Calculated properties

manganese disulfide (R-3m), atomically thin sheet, 2-layer stack by rev-vdW-DF2 -> DOS within ~0.2 eV of EF 0.428 states/eV per atom, spin polarisation near the Fermi level -20.82 %, largest on-site spin moment 2.704 Bohr magnetons
Co4Ni intermetallic (Immm), (0 0 1) slab, 12.2 Å thick film by r²SCAN -> DOS within ~0.2 eV of EF 0.906 states/eV per atom, spin polarisation near the Fermi level -68.45 %, largest on-site spin moment 1.963 Bohr magnetons
MgGa3 intermetallic (Pm-3m), (1 1 1) slab, 9.5 Å thick film by GGA-PBEsol (remark: doubtful: the k-mesh, or the interpolation on it, may be too coarse) -> DOS within ~0.2 eV of EF 0.396 states/eV per atom
Mg4Rh2Ag3 intermetallic (P-3m1) by optB86b-vdW -> DOS within ~0.2 eV of EF 0.320 states/eV per atom